| Compound | System | Functional | Remark | Result |
|---|---|---|---|---|
| a free-standing (111) film of 5 cation layers cut from non-polar orthorhombic (Pbcn) HfO2 | indexed on a 4.9 × 5.7 × 5.2 Å cell, in-plane lattice relaxed, with areas as cut, bare | PBEsol in Quantum ESPRESSO on r²SCAN+rVV10 geometries | not checked against measurements; the film left that phase as it relaxed, and what it became depends on the search | slab energy in excess of the bulk crystal divided by the total area of both surfaces 0.966 J/m^2 |
| unsupported (110) nanosheet comprising 4 cationic layers of t-Hf0.5Zr0.5O2 (P42/nmc) | indexed on a 3.6 × 3.6 × 5.2 Å cell, Hf and Zr in alternate planes, with 2 × (O replaced by 2 F) on each face per 26 Å² cell | PBEsol on r²SCAN+rVV10 geometries | not checked against measurements; the film left that phase as it relaxed, and what it became depends on the search | area-normalized excess energy ΔE/2A (average of both faces, relative to the crystal and free HF and H2O at 0 K) -1.465 J/m^2; E − E_ref (ref.: bulk monoclinic P21/c with isolated HF and H2O at 0 K) -492.7 meV per cation; absolute value of the vacuum-level discontinuity across the film 0.00 eV |
| nonpolar o-phase (Pbcn) ZrO2 (101) film with 8 layers of metal ions and vacuum on both sides | indexed on a 5.0 × 5.6 × 5.2 Å cell, bare | r²SCAN+rVV10 | not checked against measurements; the Pbcn crystal isn't quite a minimum; the film left that phase as it relaxed, and what it became depends on the search | slab energy in excess of the bulk crystal divided by the total area of both surfaces 1.289 J/m^2; relative energy with the bulk monoclinic (P21/c) phase set to zero 550.2 meV per cation; absolute value of the vacuum-level discontinuity across the film 0.01 eV |
| a free-standing (0001) film of 6 cation layers cut from wurtzite (P63mc) AlN | 2×2 cell, with 4 × (Cl⁻ added on the positive face and H⁺ added on the negative face) per 33 Å² cell | r²SCAN+rVV10 | not checked against measurements; unsure, as the film's gap is nearly or fully closed in r2SCAN+rVV10; includes the effect of the field from its faces' net charge | surface excess energy per unit area relative to the parent crystal and gaseous HCl at 0 K, averaged over both sides 0.555 J/m^2; ΔE vs. bulk WZ (P63mc) + free HCl at 0 K 96.1 meV per cation; E(products) − E(reactants) per pair of charges put on the faces when the bare slab takes up HCl -3.586 eV |
| unsupported w-GaN(0001) film (P6_3mc, 2 cation layers) | bare, faces named by its polarization as cut | one-shot HSE06 on r²SCAN+rVV10 orbitals and geometries | not checked against measurements; the film left that phase as it relaxed, and what it became depends on the search | slab energy in excess of the bulk crystal divided by the total area of both surfaces 1.219 J/m^2; energy above the bulk wurtzite phase (P63mc) 668.5 meV per cation |